First-principles data

compound & space group & method & distance to the next valence band [eV] \\
\hline
LiAgZnF4 & Imma & DFT (r2SCAN) & 0.00 \\
RaNH & I4mm & DFT (r2SCAN) & 0.00 \\
Ba(PF6)F & P-1 & DFT (r2SCAN) & 0.19 \\
Tl2CdBr2Cl2 & Ama2 & r²SCAN+rVV10 & 0.15 \\
Cs5RbCl6 & C2/m & r²SCAN+rVV10 & 0.00 \\
CsHgTe & Immm & r²SCAN+rVV10 & 0.92 \\
Na4Sn4(C2O4)3F6 & P-1 & DFT (r2SCAN) & 0.40 \\
TlTaCl6 & C2/c & r²SCAN+rVV10 & 0.00 \\
KLi2PaBr8 & C2/m & r²SCAN+rVV10 & 0.38 \\
C20H24Br2N8O6S2 & P-1 & r²SCAN+rVV10 & 0.31 \\
Ca2ScTaN4 & P2/m & DFT (r2SCAN) & 0.08 \\
C4H20I8N2O4Sb2 & P21/c & r²SCAN+rVV10 & 0.40 \\
Sr2BiTaO6 & C2/m & DFT (r2SCAN) & 1.56 \\
Zn(HSO4)2 & P21/c & DFT (r2SCAN) & 0.09 \\
Na6SeO6 & R-3 & DFT (r2SCAN) & 0.00 \\
C32H26O6 & P-1 & r²SCAN+rVV10 & 0.12 \\